{"compound": "Rb2CdH4", "space_group": "Pnma", "method": "r2SCAN shifted to the HSE06 gap", "direct absorption edge (α = 1 μm⁻¹) [eV]": 5.05, "calculated absorption edge offset above Eg [eV]": 0.18, "direct absorption edge (α = 10 μm⁻¹) [eV]": 5.25, "optical absorption coefficient for vertical transitions at a wavelength of 589 nm [per μm]": 0.00, "maximum theoretical PV efficiency for a 0.5-micrometer-thick absorber (direct absorption only) [%]": 0.0}
{"compound": "RbAlSi3O8", "space_group": "P-1", "method": "DFT-r2SCAN", "cell volume per atom [Å^3/atom]": 14.4}
{"compound": "Cs2RbInAs2", "space_group": "Ibam", "method": "r2SCAN+rVV10", "conduction-band density-of-states effective mass [m_0]": 0.18, "NC (300 K) [cm^-3]": 2e+18, "splitting between the lowest and second-lowest conduction bands [eV]": 0.69, "effective mass of holes [m_0]": 1.4, "hole density-of-states effective mass [m_0]": 2.2, "VB effective density of states at 300 K [cm^-3]": 8.2e+19}
{"compound": "PbLaFe2O6", "space_group": "Imm2", "method": "DFT-HSE06", "magnitude of the largest Fe magnetic moment within atomic spheres [μ_B]": 3.80, "magnitude of the largest O magnetic moment within atomic spheres [μ_B]": 0.14}
{"compound": "SrLa4Ag5", "space_group": "P4/mmm", "method": "DFT-r2SCAN", "ħω_p [eV]": 4.14, "rms Fermi velocity ⟨v_F²⟩^(1/2) [×10⁵ m/s]": 5.16, "bulk resistivity × electron mean free path [×10⁻¹⁶ Ω m²]": 15.2, "min. plasma freq. [eV]": 3.24, "maximum plasma frequency [eV]": 4.52, "resistivity × MFP along the best axis [×10⁻¹⁶ Ω m²]": 12.9}
{"compound": "Rb3CdF6", "space_group": "P21/c", "method": "DFT-r2SCAN", "cell volume per atom [Å^3/atom]": 20.1}
{"compound": "Zr2NiPdSn2", "space_group": "Pm", "method": "DFT-r2SCAN", "Bader volume averaged over Zr sites [Å^3]": 15.3, "Bader volume averaged over Ni sites [Å^3]": 17.8, "Bader volume averaged over Pd sites [Å^3]": 22.8, "Bader volume averaged over Sn sites [Å^3]": 25.1}
{"compound": "Rh2ZnSn", "space_group": "Fm-3m", "method": "DFT-r2SCAN", "mean atoms-in-molecules (AIM) charge on Rh [e]": -0.65, "mean atoms-in-molecules (AIM) charge on Zn [e]": 0.52, "mean atoms-in-molecules (AIM) charge on Sn [e]": 0.78}